First-principles data

SrCo2As2 (space group No. 139), [001]–[110] shear strain: +2.25% by PBEsol -> calculated band gap 0.0 eV
iron(III) tantalate (space group No. 22) by PET-OMat-S (machine-learned potential) -> GH 48.92 GPa, Hill Young's modulus EH 133.7 GPa, largest normal-mode wavenumber at the simulation cell's Brillouin-zone center 889.4 cm^-1, ν_VRH 0.366, isotropic aggregate VP 5.973 km/s, transverse wave speed cT in a polycrystalline solid 2.743 km/s
IrCo2Ni (space group No. 25) by PBE -> cell volume per atom 12 Å3/atom
TaGe (space group No. 216) by LAK -> density of states N(E) averaged over approximately EF ± 0.2 eV 0.687 states/eV per atom, avg. Fermi velocity vF 4.242 10⁵ m/s
ordered W0.5Mo0.5O2 (space group No. 187) by r2SCAN+D3(BJ)-ATM -> formation energy per atom -2.1 eV atom⁻¹
MgMnOSe (space group No. 6), under biaxial strain of -1% in the (010) plane by PBEsol -> magnetization M 0.0 μB/atom
C40 chromium disilicide (space group No. 180), at a pressure of 4.5 GPa by HSE06 -> calculated min. direct gap 1.498 eV; vs experiment: CrSi2 (P6222) at ambient pressure: smallest direct gap = 0.67 eV (optical absorption)
Mn2Ni4AuSi (space group No. 166) by SevenNet-l3i5 (machine-learned potential) (remark: without LO-TO splitting) -> highest Γ-point phonon frequency 332 cm^-1
TiRu (space group P-6m2) by PBEsol -> density of states N(E) averaged over approximately EF ± 0.2 eV 0.973 states/eV per atom, avg. Fermi velocity vF 3.810 10⁵ m/s
ZrVO4 (space group No. 52) by PBE+U -> unit cell dimension a 5.065 Å, lattice constant b 9.821 Å, c lattice constant 5.180 Å
Pb6Zn2S3Se5 (space group No. 6), lattice parameters set to Pb6Cd2S3Se5 values by PBEsol -> me* 0.24 m₀
Co2HfGa2 (space group I4/mmm), on the lattice of Co2HfSi2 by PBEsol -> average nearest-neighbor distance 2.350 Å, avg. NN distance at the Ga site (5 neighbors) 2.235 Å
PtRuGeSi (space group No. 31) by PBE -> formation energy per atom -0.5 eV atom⁻¹
CaHfNi4Si4 (space group C2/m) by PET-OMat-S (machine-learned potential) (remark: without LO-TO splitting) -> highest Γ-point phonon frequency 444 cm^-1
AuScPb2 (space group No. 225) by PBE -> frequency of the lowest Γ-point optical mode (negative values denote imaginary frequencies) 42.99 cm^-1
MoReSe3Te (space group No. 156) by r²SCAN -> calculated band gap 0.0 eV